Calculated properties

r²SCAN+rVV10 run on P42/nmc-phase HfO2 whose cation sites are 6.25% Mg and whose O sites are 3.12% vacant, the vacancies compensating the dopant, no applied stress, one SQS realization with cell contents Hf30Mg2O62 (remark: the tetragonal cell is distorted, and is tetragonal only on average) finished: Born effective charge Z* of Mg (average) = 2.25 e, Born effective charge Z* of Hf (average) = 5.16 e, Born effective charge Z* of O (average) = -2.57 e